Crystal  Symmetry  Method  Remark  Energy relative to the R-3c phase [meV atom⁻¹]
LaAlO3  I4/mcm  PBE+D3  -  0.38
ferroelectric LiNbO3  R3c  PBEsol  doubtful: it includes the strain energy of another functional's geometry  -25.79